Simulation summary

(010)-oriented In4GaTe3Se2 surface (No. 160), 8.4 Å thick film / mBEEF / calculated band gap: 0.00 eV
La4Ni3Sb8 (No. 115), neutral La monovacancy (VLa) (13-fold site), 30-atom supercell, referenced to the pure elements / r2SCAN / energy of formation: 4.48 eV
Ga3Al3SbP2As3 (No. 8) / B1WC / calculated band gap: 1.83 eV
CrB4 (Pnnm), (001) surface, 8.5 Å film / BEEF-vdW (remark: doubtful: it includes the strain energy of another functional's geometry) / surface energy: 3.32 J/m2
ScHfCu (I4mm), (110) surface, 8.9 Å film / BLYP / calculated band gap: 0.00 eV
tr6-CaSi2, neutral H interstitial (H_i), in the silicon-rich limit, using a cell of 24 atoms / PBEsol / energy of formation: 0.21 eV
InAl3B2P6 (No. 1), neutral B on the P site (BP) (site 6 of 6), 24-atom supercell, referenced to the pure elements / r2SCAN / energy of formation: 2.24 eV
La5As4Bi (R-3m) / PET-OMat-S (machine-learned potential) (remark: without LO-TO splitting) / ω_max(Γ): 171 cm^-1
WAl3 (No. 25), neutral Al monovacancy (VAl) (site 1 of 3), in the aluminum-rich limit, using a cell of 32 atoms / optB86b-vdW (remark: doubtful: it includes the strain energy of another functional's geometry) / energy of formation: 1.10 eV
Mg2SeCl2 (P-3m1) / MACE-MPA-0+D3(BJ) (machine-learned potential) / compression modulus: 29 GPa
Ge3Si11C2 (P1), neutral Si vacancy (site 9 of 11), 32-atom cell / HSE06 / D(E) averaged from about 0.4 eV below to about 0.4 eV above EF: 0.107 states/eV per atom
Ir2ZnGa (Fm-3m), Ge substituting for Ga, 1 in 8 / mBEEF / D(E) averaged from about 0.4 eV below to about 0.4 eV above EF: 0.267 states/eV per atom
chalcopyrite CdGeAs2 (No. 122), In replacing Ge (InGe), 1 out of 8 / r2SCAN / substitutional energy: 0.12 eV
ZnSiPAs (No. 24), Te replacing P (TeP), 1 out of 8 / r2SCAN / substitutional energy: 1.80 eV
Rb2InBiBr6 (No. 146) / PET-MAD-S 1.6 (machine-learned potential) / atomic volume: 39.7 Å³/atom
SnGeSSe3 (No. 156), neutral Ge on the Sn site (GeSn) (next to 3 S and 3 Se), 36-atom supercell, referenced to the pure elements / HSE06+D3(BJ) (remark: doubtful: it includes the strain energy of another functional's geometry) / energy of formation: 0.87 eV